Compound & Symmetry & System & Method & Theoretical minimum direct band gap [eV] & lab value \\
\hline
Cu$_{4}$TiS$_{4}$ & No. 121 & (001) face, d$_{slab}$ = 21.4 Å & DFT-PBE & 1.479 & - \\
Sn$_{2}$BiSb$_{3}$Te$_{8}$ & No. 8 & two-dimensional structure, 1-layer-thick film & HSE06@PBE & 1.063 & - \\
beta-NaS & P63/mmc & (11-20) surface, 6.7 Å film & DFT-PBE & 1.341 & - \\
SnGe$_{4}$Si & No. 44 & (100) face, H-terminated 4.1 Å slab & DFT-PBEsol & 1.459 & - \\
LiGaAsI & R3m & (11-20) surface, 10.4 Å film & HSE06@PBE & 1.701 & - \\
orthorhombic stannous fluoride & - & (001) face, d$_{slab}$ = 12.4 Å & DFT-PBEsol & 3.773 & - \\
orthorhombic LaGaO3 & Pnma & (001) surface, 11.0 Å film & DFT-PBEsol & 2.615 & bulk LaGaO3 (orthorhombic perovskite, Pnma): band gap 4.4 eV \\
W$_{2}$S$_{3}$Se & No. 6 & two-dimensional structure, 1-layer-thick film & HSE06@PBE & 2.361 & - \\